Calculated properties

DFT (PBEsol) predicts that a (10-1)-oriented surface of monoclinic BaN2 (barium diazenide) [No. 15] has a specific surface energy of 0.39 J/m².
DFT (r2SCAN) gives a (310)-oriented surface of cubic Fe13Ge3 [No. 221] a specific surface energy of 2.03 J/m².
DFT (r2SCAN) predicts that a (01-12)-oriented surface of rhombohedral Ti2MnMgO6 [No. 146] has a specific surface energy of 1.26 J/m².
DFT (r2SCAN) predicts that the (111) surface of K2ZrGe2O7 [C2/c] has a specific surface energy of 0.94 J/m².
r2SCAN+rVV10 predicts that a (310)-oriented surface of monoclinic TlSeS [No. 5] has a specific surface energy of 0.26 J/m².
DFT (r2SCAN) gives a (015)-oriented surface of orthorhombic Pd4SrSi [No. 62] a specific surface energy of 1.22 J/m².
DFT (r2SCAN) gives the (331) surface of Ta2WRe [Fm-3m] a specific surface energy of 3.60 J/m².
DFT (r2SCAN) predicts that the (010) surface of GaAl2As3 [Cc] has a specific surface energy of 0.78 J/m².
DFT (r2SCAN) gives a (100)-oriented surface of monoclinic Pd3MgP2 [No. 12] a specific surface energy of 0.90 J/m².
DFT (r2SCAN) predicts that a (10-1)-oriented surface of triclinic InSiS3 [No. 1] (remark: perhaps lowered by a distortion) has a specific surface energy of 0.40 J/m².
DFT (r2SCAN) predicts that the (211) surface of W3Mo [Fm-3m] has a specific surface energy of 3.57 J/m².
DFT (r2SCAN) predicts that a (010)-oriented surface of orthorhombic CuNaS2 [No. 58] has a specific surface energy of 0.25 J/m².